Calculated properties

When orthorhombic ZnPt₂Sc [Pmmn] is calculated with DFT-r2SCAN, the abs. cross section per particle volume (small sphere in water, 400–700 nm) is 18 μm²/μm³ and the abs. cross section per particle volume (small sphere in water, 700–1350 nm) is 4.4 μm²/μm³.